Computed values

Compound, Symmetry, Theory, Transparency bandwidth above the lowest plasmon energy [eV], Bandwidth of hyperbolic dispersion [eV], C*, Lightness index L*, a* (redness/greenness), CIELAB b*
Sc5SiSe5, Cm, r2SCAN, 0.12, 0.00, 5, 63.5, -2, 4
B1 scandium monosulfide, -, r2SCAN, 0.77, 0.00, 38, 85.5, -5, 38
Sc5Ti3N8, No. 166, r2SCAN, 0.00, 0.00, 18, 49, -14, -10
B2 YMg, -, r2SCAN, 0.00, 0.00, 7, 77.6, 5, -5